At the one-shot HSE06 on r²SCAN+rVV10 orbitals and geometries level, a slab model of the monoclinic HfO₂ (-111) surface (P21/c, free-standing, 6 cation layers) (Hf-site Ba doping in the outermost metal layer, 1 Ba and 1 vacant O site per 44 Å² of film, uncapped) (remark: not checked against measurements) shows a solution energy (taking up rock-salt BaO and giving off monoclinic HfO2) of -1.160 eV per Ba.